First-principles data

crystal & symmetry & system & theory & remark & mean transverse strain ε$_{trans}$ [%] \\
\hline
Pt$_2$Si$_3$ & #194 & +2% [1$\bar{1}$00] uniaxial strain & PBE & - & -0.803 \\
Bi$_2$RuFeO$_6$ & #146 & +1.6% [0001] uniaxial strain & r2SCAN & - & -0.378 \\
Mo$_3$Cr$_3$Si$_2$ & #155 & +3% [0001] uniaxial strain & PBEsol & - & -0.811 \\
SiGe & P-6m2 & -2% uniaxial strain along [11-20] & PBEsol & - & 0.374 \\
Hf$_2$ZrTi$_2$N$_5$ & #166 & -1.5% [0001] uniaxial strain & PBE & - & 0.445 \\
NaLaTi2O6 & P4/mmm & +1.2% uniaxial strain along [010] & PBEsol & - & -0.312 \\
MnCo & #187 & +3% [0001] uniaxial strain & r2SCAN & - & -0.607 \\
corundum-type indium oxide & - & +1.5% [11$\bar{2}$0] uniaxial strain & PBEsol & - & -0.532 \\
crednerite CuMnO$_2$ & - & +0.75% [010] uniaxial strain & PBEsol & doubtful & -0.232 \\
L10 PdZn & P4/mmm & -1.6% uniaxial strain along [001] & PBEsol & - & 0.671 \\
Al2O3 & R3m & +1.2% uniaxial strain along [0001] & PBEsol & - & -0.187 \\
In$_2$Ga$_5$P$_7$ & #160 & +1.5% [1$\bar{1}$00] uniaxial strain & PBEsol & - & -0.354 \\
WMo$_3$Se$_2$Te$_6$ & #156 & -0.75% [0001] uniaxial strain & rVV10 & - & 0.070 \\
SrZrGaSb & #38 & +2% [100] uniaxial strain & PBE & doubtful & -2.872 \\
Ca$_3$Ga$_2$O$_5$Cl$_2$ & #139 & -1% [110] uniaxial strain & PBE+D3(BJ) & - & 0.315 \\
2H-SnS2 & P-3m1 & -1% uniaxial strain along [11-20] & PBE+D3(BJ) & - & 0.295 \\
MnCo$_6$Pt & #123 & +1% [110] uniaxial strain & PBEsol & doubtful & -0.237 \\
PbFCl & #194 & +1% [0001] uniaxial strain & PBE & - & -0.164 \\
CoNiCu2 & Pmm2 & +1% uniaxial strain along [100] & PBE & doubtful & -0.308 \\
copper(II) selenide & #129 & -0.8% [110] uniaxial strain & PBE+D3(BJ) & - & 0.263 \\
Tl2LiInCl6 & P-3m1 & +2% uniaxial strain along [0001] & PBE & - & -0.022 \\
TiSi2TaC4 & P3m1 & +1.5% uniaxial strain along [0001] & PBE & - & -0.356 \\
Li$_2$TaNbO$_6$ & #148 & -0.75% [0001] uniaxial strain & PBE & - & 0.232 \\
PtSeTe & P3m1 & +2% uniaxial strain along [1-100] & r²SCAN+D3(BJ) & - & -0.775 \\